DFT results

crystal  case  functional  remark  result
O vacancy near the amorphous Al2O3/amorphous In3GaZn2O8 interface  1.4 Å into the amorphous Al2O3 from interface 2, at a site bonded to 3 Al  TASK  one site in one model; a metastable level in HSE06; includes a wider rearrangement of the stack; not converged with the cell's size; the same calculation in HSE06 missed its lab check  thermodynamic transition level ε(+1/0) relative to the valence band maximum of amorphous In3GaZn2O8 1.94 eV
an O vacancy near the interface of amorphous HfO2 on amorphous In3GaZn2O8  0.5 Å into the amorphous In3GaZn2O8 from interface 1, at a site bonded to 1 Ga + 1 Hf + 1 Zn  HSE  one site in one model; one charge is only metastable; the glass itself may hold the carrier; a lower structure may be missing; this method missed its lab check  thermodynamic transition level ε(+2/+1) relative to the valence band maximum of amorphous In3GaZn2O8 2.39 eV; (+2/+1) charge transition level below the CBM of amorphous In3GaZn2O8 -0.13 eV; thermodynamic transition level ε(+2/+1) relative to the valence band maximum of amorphous HfO2 2.79 eV; (+2/+1) charge transition level below the CBM of amorphous HfO2 2.76 eV